First-principles data

Task: estimate the DFT-PBEsol result for the amorphous phase of NiAl (melt-and-quench method) (remark: a learned potential made the glass).
Answer: shortest distance from Al to the nearest Al 2.46 Å, shortest distance from Al to the nearest Ni 2.21 Å and shortest distance from Ni to the nearest Ni 2.30 Å

Q: What does HSE06 on r2SCAN geometries give for an O atom (neighbours Ga at 1.82 Å (which has 3 O), Ga at 1.85 Å (4 O), In at 2.35 Å (5 O); 2.39 Å from the defect) at an O vacancy holding one H (charge 0; as H on metal; the missing O was bonded to 2 In, 1 Ga and 1 Zn; nearest metals Zn at 1.9 Å, Ga at 1.9 Å, In at 2.0 Å, In at 2.4 Å and Zn at 3.2 Å) in amorphous phase of InGaZnO₄ (3 K/ps quench) (remark: not checked against measurements; a learned potential made the glass; it may ionize in a larger cell; this form is never the stable one in HSE06)?
A: The isotropic ¹⁷O hyperfine coupling is -22.2 MHz, the principal ¹⁷O hyperfine value (smallest in size) is -11.9 MHz, the principal ¹⁷O hyperfine value (middle in size) is -12.2 MHz and the principal ¹⁷O hyperfine value (largest in size) is -42.3 MHz.

Q: What does HSE06 on r2SCAN geometries give for a Ga atom (bonded to 6 O; 3.69 Å from the defect) at interstitial H (charge -1; as a hydroxyl; nearest metals Ga at 2.4 Å, Ga at 2.5 Å, Ga at 2.5 Å, Ga at 2.8 Å and In at 2.9 Å) in amorphous In-Ga oxide (In:Ga = 1:1) (remark: such values missed their lab check; a learned potential made the glass; it may ionize in a larger cell; metals trap two of the electrons, and in HSE06 such forms are almost never as stable as charge +1; includes a lasting rearrangement of the glass)?
A: The quadrupole coupling C_Q of ⁷¹Ga is -10.3 MHz.

Task: estimate the DFT (r2SCAN) result for an O atom (bonded to 4 In; 3.32 Å from the defect) at an O vacancy holding two H (charge 0; as two H on metals; the missing O was bonded to 4 In; nearest metals In at 2.2 Å, In at 2.2 Å, In at 2.2 Å, In at 2.3 Å and In at 3.7 Å) in amorphous indium gallium zinc oxide with an atomic ratio of In:Ga:Zn = 4:1:1 (remark: not checked against measurements; a learned potential made the glass; includes a lasting rearrangement of the glass; with the core hole its sign may differ).
Answer: initial-state O 1s binding-energy shift (relative to its element's mean in the defect-free film) -0.34 eV and initial-state O 1s binding-energy shift (relative to the same atom without the defect) -0.13 eV

Task: estimate the harmonic transition-state theory on r2SCAN+rVV10//rev-vdW-DF2 result for the elementary step CH₃C(CH₂)NCCH₂* + * → CH₃C(CH)NCCH₂* + H* on CoSi₂(111) with Si termination (remark: the same calculation in rev-vdW-DF2 missed its lab check on barriers).
Answer: log10 of the forward rate constant in s⁻¹ (200 °C) 10.5, log10 of the forward rate constant in s⁻¹ (300 °C) 10.9, log10 of the forward rate constant in s⁻¹ (400 °C) 11.1, log10 of the backward rate constant in s⁻¹ (300 °C, per site at unit coverages) 7.7 and log10 of the reaction probability per collision from the gas (300 °C) 0.0

Q: What does LDA on r2SCAN+rVV10 geometries give for a free-standing (100) film of 6 cation layers cut from rutile (P42/mnm) SnO2 (2×1 cell, with 2 NH3 taken up on each face per 30 Å² cell) (remark: not checked against measurements)?
A: The surface energy (mean of both faces, relative to the crystal and free NH3 at 0 K) is -0.34 J/m², the energy relative to the bulk rutile (P42/mnm) phase and free NH3 at 0 K is -108.4 meV per cation and the energy change from the bare film (per NH3 taken up, negative if favorable) is -1.783 eV.

Q: What does PBEsol ΔSCF on r2SCAN+rVV10 geometries give for a surface Mo atom (bonded to 10 Mo, and to Cl of the adsorbate; 0.1 Å above the adsorbate-free surface's top heavy atom; one of 3 alike) beside reacted ClF3 (split into Cl (on Mo) and 3 × F (on Mo)) on clean (110) surface of molybdenum (adsorbate coverage of 0.89 per nm²) (remark: its lab check passed, but had no case like this; other products may be lower)?
A: The core-level Mo 3d5/2 binding energy (from the Fermi level, calibrated to one measured line) is 227.74 eV and the core-level Mo 3d5/2 binding-energy shift (relative to the substrate's own line) is -0.15 eV.

Task: estimate the rev-vdW-DF2 result for the surface step CH₃NC(CH₃)O* + O* → CH₃C(O)NCH₂* + OH* on the (101̄5) face of ruthenium (remark: this method missed its lab check).
Answer: activation barrier from the separately adsorbed reactants 1.72 eV

Q: What does DFT-PBEsol give for P on As's site in cubic BAs (F-43m) (neutral)?
A: The distance from P to B (the 4 nearest B) is 1.99 Å and the stretching force constant between P and B (the 4 nearest B) is 8.2 eV/Å².

Q: What does transition-state theory on HSE06-D3(BJ)//r2SCAN+rVV10 give for the reaction Hf(NMe2)4 → Hf(NMe2)3* + NMe2* (Hf(NMe2)4 = tetrakis(dimethylamido)hafnium) at a full inhibitor layer of aniline (bound by aniline + OH* → C6H6N* + H2O; 2.7 per nm²) on a-MoO₃ surface (4.1 OH nm⁻²) representing the native oxide of molybdenum (supercell area 1.46 nm², p_gas = 10 Pa) (remark: not checked against measurements; a structure isn't fully relaxed; from a constrained structure, not a true saddle; one patch of a glass that a learned potential made; the product can fall back, so it assumes a further step that takes 1 s; with estimated vibrations)?
A: The log10 of the net rate per site in s⁻¹, ignoring competing reactions (150 °C) is -4.7, the log10 of the net rate per site in s⁻¹, ignoring competing reactions (250 °C) is -3.7 and the log10 of the net rate per site in s⁻¹, ignoring competing reactions (350 °C) is -4.5.

Q: What does r2SCAN+rVV10 give for a freestanding (011)-oriented Hf₀.₅Zr₀.₅O₂ thin film 8 cation layers thick, cut from the ferroelectric orthorhombic Pca2_1 phase (polar c axis, alternating Hf/Zr planes, (1×2) surface cell, 1 O²⁻ added to the positive face and as many removed from the negative face per 75 Å²) (remark: not checked against measurements)?
A: The mean bond length in cation layer 7 (counted from the polarization's positive face) is 2.131 Å and the mean bond length in cation layer 8 (counted from the polarization's positive face) is 2.065 Å.

Q: What does optB88-vdW//r2SCAN+rVV10 give for the reaction [C4H9S]* + WCl5 → Cl* + [C4H9S]WCl4 at a full inhibitor layer of butanethiol (bound by BuSH → C4H9S* + ½ H2; 5.6 per nm²) on pristine TiN(100) (cell footprint 1.78 nm²) (remark: not checked against measurements; from a constrained structure, not a true saddle; other bonds change too; the reference layer relaxed to a lower form; the top may be a constrained point on the way into the layer)?
A: The transition-state energy (relative to the separated reactants) is 2.02 eV.